Simulation summary

Compound  Space group  Theory  Remark  Result
BaFe2S4  Fddd  r2SCAN  -  maximum local magnetic moment 3.37 μ_B; magnetization 0.00 T; energetic preference for ferromagnetism over the lowest-lying alternative ordering -555 meV per magnetic atom
InO$_{3}$V  C2  r²SCAN+U  the magnetic order is undecided  maximum local magnetic moment 1.58 μ_B; magnetization 0.40 T; energetic preference for ferromagnetism over the lowest-lying alternative ordering 0.0 meV per magnetic atom
CoFeInO$_{4}$  R3m  r²SCAN+U  -  maximum local magnetic moment 3.82 μ_B; magnetization 0.00 T; energetic preference for ferromagnetism over the lowest-lying alternative ordering -120 meV per magnetic atom
F$_{2}$SeW  P31m  r²SCAN+U+rVV10  the magnetic order is undecided  maximum local magnetic moment 1.51 μ_B; magnetization 0.16 T; energetic preference for ferromagnetism over the lowest-lying alternative ordering 0.0 meV per magnetic atom
U2TiC2  I4/mmm  r2SCAN  -  maximum local magnetic moment 1.41 μ_B; magnetization 0.00 T; Fermi-level spin polarization magnitude 0.00 %; energetic preference for ferromagnetism over the lowest-lying alternative ordering -19 meV per magnetic atom
TiV3Ru8SnGe3  Pm-3m  r2SCAN  -  maximum local magnetic moment 1.07 μ_B; magnetization 0.16 T; Fermi-level spin polarization magnitude 96 %; energetic preference for ferromagnetism over the lowest-lying alternative ordering 4 meV per magnetic atom
PSbV  Cm  r²SCAN+rVV10  -  maximum local magnetic moment 1.25 μ_B; magnetization 0.00 T; Fermi-level spin polarization magnitude 0.00 %; energetic preference for ferromagnetism over the lowest-lying alternative ordering -50 meV per magnetic atom
Co$_{2}$IrSn  P-3  r2SCAN  the magnetic order is undecided  maximum local magnetic moment 2.00 μ_B; magnetization 0.75 T; Fermi-level spin polarization magnitude 35 %; energetic preference for ferromagnetism over the lowest-lying alternative ordering 0.0 meV per magnetic atom